Computed values

SevenNet-l3i5 (machine-learned potential) predicts that AgRh7 (space group R-3m) has a bulk modulus of 211 GPa.
PBEsol gives Nb7Ge (space group Pm-3) a bulk modulus of 184 GPa.
PBEsol gives Zn2Cd3S3Te2 (space group R3m) a bulk modulus of 55 GPa.
SevenNet-l3i5 (machine-learned potential) gives Gd2AgPtAl8Ge4 (space group C2/m) a bulk modulus of 87 GPa.
LDA gives Ba2MgSeO6 (space group Fm-3m) a bulk modulus of 142 GPa.
PET-OMat-S (machine-learned potential) gives RbVS2 (space group R-3m) a bulk modulus of 52 GPa.
r2SCAN predicts that Mg2CdHgSe4 (space group I-42m) has a bulk modulus of 50 GPa.
PBEsol predicts that Na2LaYS4 (space group I-4m2) has a bulk modulus of 52 GPa.
PET-MAD-S 1.6 (machine-learned potential) predicts that InGa3B3As7 (space group R3m) has a bulk modulus of 81 GPa.
r2SCAN gives CoPt5 (space group C2/m) (16 GPa) a bulk modulus of 333 GPa.
r2SCAN predicts that AgGaS2 (space group P3m1) (in the AgAlS2 lattice) has a bulk modulus of 92 GPa. Measurements on unstrained AgGaS2 (chalcopyrite, I-42d) find a bulk modulus of 60 GPa.
HSE06 predicts that NiMn2NbO6 (space group P1) has a bulk modulus of 168 GPa.
PBEsol gives FrAuCu2S2 (space group C2/m) a bulk modulus of 17 GPa.
PBEsol gives ZrCdMg2 (space group P4/mmm) (remark: doubtful: differences from other cells or methods may come from unequal k-meshes, smearings or other settings) a bulk modulus of 68 GPa.
PET-OMat-S (machine-learned potential) gives Ca6Zn2N (space group Fm-3m) a bulk modulus of 31 GPa.
PET-MAD-S 1.6+D3(BJ) (machine-learned potential) predicts that KIBr2 (space group P63/mmc) (remark: doubtful: it relaxed to a cell whose proportions differ from the given one's by over 8%) has a bulk modulus of 10 GPa.